monoclinic K4H2ClBr in P2/m, #10, neutral F_i, simulation box of 32 atoms by DFT (r2SCAN) => calculated largest energy gap near the Fermi level 2.674 eV, calculated gap between the highest occupied and lowest unoccupied levels 1.052 eV
tetragonal Hf3Zr3TiN7 in I4mm, #107, C_N (site 5 of 7), 7.14% C doping by mBEEF => density of states within about 0.4 eV of the Fermi energy 0.331 states/eV per atom
hexagonal YAlSi(10-10) slab in P-62m, #189, 12.1 Å thick film by DFT-LDA (remark: doubtful: it includes the strain energy of another functional's geometry) => E_surf 1.49 J/m²
orthorhombic WSSe in Pmma, #51 by DFT (PBEsol) (remark: doubtful: it includes the strain energy of another functional's geometry) => enthalpy of formation -0.76 eV atom⁻¹
trigonal TiNbMo in P3m1, #156 by r2SCAN+D3(BJ)-ATM+SOC => calculated VBM–CBM gap 0.00 eV
tetragonal Rb2NiF5 in P4/mmm, #123, neutral v_Rb, simulation box of 32 atoms by DFT (r2SCAN) => mean outward relaxation of the nearest neighbours around the defect 0.076 Å, greatest distance moved by any host atom 0.180 Å
monoclinic ordered Hf0.5Zr0.5Cl4 in P2, #3 by r2SCAN+D3(BJ) => enthalpy of formation -2.15 eV atom⁻¹
Ga4AlAs2Sb3 in Cm, neutral Al-on-Ga antisite (next to 4 Sb), 30-atom cell by DFT-LDA => calculated largest energy gap near the Fermi level 0.228 eV, calculated gap between the highest occupied and lowest unoccupied levels 0.228 eV
Sc2SiTe in R-3m by optB88-vdW => density of states within about 0.4 eV of the Fermi energy 0.248 states/eV per atom
orthorhombic Sc3In5 in Cmmm, #65, neutral Sc_In (site 3 of 3), simulation box of 32 atoms by DFT (r2SCAN) => mean outward relaxation of the nearest neighbours around the defect -0.019 Å, greatest distance moved by any host atom 0.090 Å
Hf5RuRh4, (110) film, about 9 Å thick, with Cu for the outermost Rh by DFT (PBEsol) => calculated VBM–CBM gap 0.00 eV
tetragonal HfZrAu2Ge4 in P4mm, #99, neutral Au_Hf, 32-atom host supercell, chemical potentials taken from the elemental phases by vdW-DF2 (remark: doubtful: it includes the strain energy of another functional's geometry) => formation enthalpy 2.64 eV
SrNiSi2, (11-20) slab, approximately 10 Å thick, indexed in the ordered unit cell, with Pd on the outermost Ni sites by hybrid DFT (HSE06) => WF 3.44 eV
tetragonal GaGe2Sb(110) slab in I-42d, #122, 10.4 Å thick film by r2SCAN+SOC => density of states within about 0.2 eV of the Fermi energy 0.129 states/eV per atom
orthorhombic FePtPd6Ni8 in Cmmm, #65 by SevenNet-l3i5 (machine-learned potential) => incompressibility 178 GPa
monoclinic SnGe3SeTe3 in Cm, #8, neutral Te_Se, 48-atom host supercell, chemical potentials taken from the elemental phases by DFT (PBEsol) => formation enthalpy 0.30 eV
tetragonal Tl2HgSiTe4 in I-42m, #121 by TASK => calculated VBM–CBM gap 0.98 eV
monoclinic ScCr2Te4(001) slab in C2/m, #12, 6.1 Å thick film by PBEsol+DMFT => largest long-lived d-shell local moment in the paramagnetic state 1.807 μB, instantaneous d-shell moment (maximum over sites) 2.640 μB
cubic NiSi2 in Fm-3m, #225 by OFR2 => density of states within about 0.4 eV of the Fermi energy 0.308 states/eV per atom
hexagonal Ba3CaGa3 in P6_3/mmc, #194, neutral v_Ca, 42-atom host supercell, chemical potentials taken from the elemental phases by mBEEF (remark: doubtful: it includes the strain energy of another functional's geometry) => formation enthalpy 0.10 eV
rhombohedral ordered Sr0.375Ca0.625 in R-3m, #166, neutral v_Sr (next to 3 Ca and 9 Sr), 32-atom cell, Ca-rich growth conditions by r2SCAN-L (remark: doubtful: it includes the strain energy of another functional's geometry) => formation enthalpy 1.14 eV
KOsOBr4, two-dimensional (2D) nanosheet by DFT (PBEsol) => WF 6.25 eV
trigonal ordered Hf0.25Ti0.75Zn2 in P3m1, #156, neutral v_Zn (site 3 of 4), simulation box of 36 atoms by DFT (r2SCAN) => density of states within about 0.4 eV of the Fermi energy 0.462 states/eV per atom, spin polarization near the Fermi level -1.86 %, M_tot per cell 16.55 μB, largest on-site spin moment 1.478 μB
monoclinic CaMnGe2O7 in C2, #5 by hybrid DFT (HSE06) => calculated largest energy gap near the Fermi level 2.786 eV, calculated gap between the highest occupied and lowest unoccupied levels 2.786 eV, largest on-site spin moment 2.733 μB